CaMgPd2Al2 [P-3m1] by r2SCAN → electronic DOS in a window of about ±0.2 eV centered on the Fermi energy 0.391 states/eV per atom, direction-averaged Drude plasma frequency 6.222 eV, free-carrier plasma energy in the ab plane 6.930 eV, intraband plasma frequency ωp (E ∥ c) 4.482 eV, bulk resistivity × MFP, directional mean 11.08 10⁻¹⁶ Ω m², (ρλ)_ab 9.270 10⁻¹⁶ Ω m²
Au3Si [Pm-3m] by OFR2 → electronic DOS in a window of about ±0.2 eV centered on the Fermi energy 0.355 states/eV per atom, average band velocity magnitude at EF 8.178 10⁵ m/s